Calculated properties

Formula; Case; Functional; Remark; Stable charge with the Fermi level at the VBM of monoclinic HfO2 [e]; Stable charge with the Fermi level at the CBM of monoclinic HfO2 [e]
an O vacancy with 2 Al in place of 2 Hf beside it near the interface of monoclinic HfO2(001) on amorphous SiO2; 0.2 Å into the monoclinic HfO2 from interface 1; r²SCAN; "one site in one model; shallow levels aren't counted; a nearby site is lower; a lower state of another sort isn't counted; includes a wider rearrangement of the stack"; 1; -2